First-principles data

compound; symmetry; method; remark; ΔE_mix vs. P-43m Ag4SO and P-43m Cu4SO [meV/atom]
orthorhombic Cu2Ag2SO; Cmm2; HSE; doubtful: it includes the strain energy of another functional's geometry; -13.26